First-principles data

| Compound | Space group | Theory | Lowest optical phonon frequency at Γ (imaginary shown as negative) [cm^-1] |
|---|---|---|---|
| ordered Zn0.5Cd0.5Se0.25Te0.75 | Amm2 | MACE-MPA-0 (machine-learned potential) | 31.30 |